Formula; System; Functional; Remark; Nuclear quadrupole interaction constant C_Q(¹¹⁵In) [MHz]
amorphous indium-zinc oxide (5:1 In:Zn); In atom (bonded to 5 O at 2.04 to 2.23 Å), pristine, quenched model 4; HSE06 on r2SCAN geometries; "such values missed their lab check, which had only other elements; a learned potential made the glass; the sign means little, as η is near 1"; -348